Computed values

* 8H-SiC, neutral v_Si defect, 2b position, (x, y, z) = (1/3, 2/3, 0.75), Si-rich chemical potential: r2SCAN meta-GGA formation energy 7.55 eV
* CaSn2O5 (P-1), neutral Sn vacancy, site 2i at 0.37 0.74 0.76, Sn-rich: r2SCAN meta-GGA formation energy 8.78 eV
* Al3MnSc3Si2 (P-62m, #189), neutral v_Al defect, Al-rich limit: r2SCAN meta-GGA (remark: ends as Mn on Al's site beside a vacancy of Mn) formation energy 1.60 eV
* tetragonal PbTiO3 (P4mm), neutral Ti vacancy, Ti-rich: r2SCAN meta-GGA (remark: ends as Pb on Ti's site beside a vacancy of Pb) formation energy 11.98 eV
* AgOs4Zr5 (P4/mmm, #123), neutral v_Zr defect, 2g (0, 0, 0.39), zirconium-rich growth: r2SCAN meta-GGA (remark: ends as Ag on Zr's site beside a vacancy of Ag) formation energy 2.19 eV
* InBiO2 (P6_3/mmc, #194), neutral v_In defect, In-rich limit: r2SCAN meta-GGA (remark: ends as Bi on In's site beside a vacancy of Bi) formation energy 2.33 eV
* SmMgPt (P-62m), neutral Sm vacancy, Sm-rich: r2SCAN meta-GGA (remark: ends as Mg on Sm's site beside a vacancy of Mg) formation energy 2.33 eV
* SrPdSi3 (I4mm), neutral Pd vacancy, Pd-rich: r2SCAN meta-GGA (remark: ends as Si on Pd's site beside a vacancy of Si) formation energy 2.47 eV
* Al3Li4Ge3O12I sodalite, neutral v_Ge defect, Ge-rich limit: r2SCAN meta-GGA (remark: ends as another defect, in which one Li atom has moved into the empty site) formation energy 10.38 eV
* Ni2Ta (I4/mmm, #139), neutral v_Ta defect, Ta-rich limit: r2SCAN meta-GGA (remark: ends as Ni on Ta's site beside a vacancy of Ni) formation energy 3.49 eV
* Zn4B6O12Se (I-43m, #217), neutral v_B defect, B-rich limit: r2SCAN meta-GGA formation energy 11.11 eV
* orthorhombic perovskite InBiO3 (Pna2_1, #33), neutral v_In defect, In-rich limit: r2SCAN meta-GGA (remark: ends as Bi on In's site beside a vacancy of Bi) formation energy 6.08 eV
* MgAlON (Pca21), neutral Al vacancy, Al-rich: r2SCAN meta-GGA formation energy 9.54 eV
* Zn2Ge3O8 (P4332), neutral Ge vacancy, Ge-rich: r2SCAN meta-GGA formation energy 9.48 eV
* Ru7Mo (P-6m2, #187), neutral v_Mo defect, Mo-rich limit: r2SCAN meta-GGA (remark: ends as Ru on Mo's site beside a vacancy of Ru) formation energy 3.09 eV
* Cu4Nb5Si4 (I4/m, #87), neutral v_Nb defect, under Nb-rich growth conditions, 2a site at x = 0, y = 0, z = 0: r2SCAN meta-GGA (remark: ends as Cu on Nb's site, 4.4 Å from a vacancy of Cu) formation energy 3.19 eV
* Al2CuSi2O7F2 (Pnma, #62), neutral v_Si defect, Si-rich limit: r2SCAN meta-GGA (remark: ends as Cu on Si's site, 4.7 Å from a vacancy of Cu) formation energy 14.27 eV
* weberite-type GaMgAg2F7, neutral v_Ga defect, Ga-rich limit: r2SCAN meta-GGA (remark: ends as Ag on Ga's site beside a vacancy of Ag) formation energy 7.89 eV
* KHoC2O6 (C2/c, #15), neutral v_Ho defect, Ho-rich limit: r2SCAN meta-GGA (remark: ends as K on Ho's site, 4.5 Å from a vacancy of K) formation energy 15.01 eV
* Sn6Mn6Hf (P6/mmm, #191), neutral v_Sn defect, Wyckoff position 2d (1/3, 2/3, 0.5), Sn-rich conditions: r2SCAN meta-GGA formation energy 1.59 eV
* In2ZnCu2S5 (Cm, #8), neutral v_In defect, under In-rich growth conditions, 2a site at x = 0.8, y = 0, z = 0.82: r2SCAN meta-GGA (remark: ends as Cu on In's site beside a vacancy of Cu) formation energy 1.41 eV
* MgZrN2 (I41/amd), neutral Zr vacancy, Zr-rich: r2SCAN meta-GGA (remark: ends as Mg on Zr's site beside a vacancy of Mg) formation energy 10.25 eV
* MgGa2SiN4 (I-42m), neutral Ga vacancy, Ga-rich: r2SCAN meta-GGA (remark: ends as Mg on Ga's site beside a vacancy of Mg) formation energy 7.27 eV
* Ni3Ca3Si2 (Pnma, #62), neutral v_Si defect, 4c site (0.12, 0.25, 0.89), under Si-rich conditions: r2SCAN meta-GGA formation energy 2.56 eV
* L12 Pt3Fe, neutral v_Pt defect, Pt-rich limit: r2SCAN meta-GGA (remark: ends as Fe on Pt's site, 4.7 Å from a vacancy of Fe) formation energy 1.47 eV
* CdCu2O4 (I4_1/a, #88), neutral v_O defect, O-rich limit: r2SCAN meta-GGA formation energy 1.90 eV
* AlGa3O6 (P-1, #2), neutral v_Al defect, Al-rich limit: r2SCAN meta-GGA (remark: ends as Ga on Al's site beside a vacancy of Ga) formation energy 12.69 eV
* Heusler InPt2Sc, neutral v_In defect, In-rich limit: r2SCAN meta-GGA (remark: ends as Pt on In's site beside a vacancy of Pt) formation energy 1.39 eV
* In2Zn5Ba3O11 (F-43m, #216), neutral v_In defect, In-rich limit: r2SCAN meta-GGA (remark: ends as Zn on In's site beside a vacancy of Zn) formation energy 8.06 eV
* Sr6YAlB6O18 (R-3, #148), neutral v_Y defect, Y-rich limit: r2SCAN meta-GGA formation energy 14.29 eV
* chalcopyrite AlCuS2, neutral v_Al defect, Al-rich limit: r2SCAN meta-GGA (remark: ends as Cu on Al's site beside a vacancy of Cu) formation energy 3.88 eV
* Heusler AlMnNi2, neutral v_Al defect, Al-rich limit: r2SCAN meta-GGA (remark: ends as Ni on Al's site beside a vacancy of Ni) formation energy 2.61 eV